Simulation summary

Calculations on the dissociation of adsorbed AlI3 into adsorbed AlI2 and I on Al/Co-terminated CoAl(110) with 6.6 preadsorbed Cl atoms per nm² (0.91 nm² surface supercell) with RPBE//rev-vdW-DF2 (remark: the saddle has no imaginary mode on a rigid slab; the layer rearranges into a higher form than its reference, and a lower one may exist; it binds differently on the clean surface) yield an energy of the transition state less that on the clean surface, both relative to the gas of 3.08 eV.
Calculations on 2H-MoS2 (space group P63/mmc) doped with 2.3×10²¹ cm⁻³ zirconium occupying 12.5% of the molybdenum sites (bulk layered material, ordered neutral dopants, lattice constants fixed at pristine r2SCAN+rVV10 values, SOC neglected) with r²SCAN on r²SCAN+rVV10 geometries (remark: not checked against measurements) yield a shift of the valence band edge on doping (aligned at the host's cores) of 0.322 eV, a spectral weight kept by the valence band edge of 82 %, a share of the valence band edge on Zr of 7.1 %, a shift of the conduction band edge on doping (aligned at the host's cores) of 0.116 eV, a spectral weight kept by the conduction band edge of 86 % and a share of the conduction band edge on Zr of 0.9 %.
With transition-state theory with Eckart tunneling on r²SCAN-D4//ωB97X-D3(BJ), we obtain for the formation of PtH(PH2)Cl2(CO)2 from PtCl2(CO)2 and PH3 by gas-phase oxidative addition (remark: the same calculation in ωB97M-V missed its lab check on rates; may be far slower at low pressure) a log10 of the rate constant in cm³ molecule⁻¹ s⁻¹ (100 °C, high-pressure limit) of -31.8, a log10 of the rate constant in cm³ molecule⁻¹ s⁻¹ (200 °C, high-pressure limit) of -27.9, a log10 of the rate constant in cm³ molecule⁻¹ s⁻¹ (300 °C, high-pressure limit) of -25.3 and a log10 of the rate constant in cm³ molecule⁻¹ s⁻¹ (400 °C, high-pressure limit) of -23.4.
With HSE06 ΔSCF on r²SCAN+rVV10 geometries, we obtain for a Y atom (in C12H14O3Y; bonded to 9 C, and to 2 O of the surface) of the adsorbed product of the step O-Y(MeCp)2* + O3 → O-Y(MeCp)(MeCpO3)* (earlier: Y(MeCp)3 binds at O-H and loses MeCp as MeCpH) on (101) face of alpha-cristobalite SiO2 carrying 4.9 hydroxyls per square nanometre as single silanols (adsorbate coverage of 0.61 per nm²) (remark: not checked against measurements; the product may have lower forms; less sure for a transition metal in a compound) a core-level Y 3d5/2 binding-energy shift (relative to Y bonded to 15 C in gaseous Y(MeCp)3) of 0.02 eV.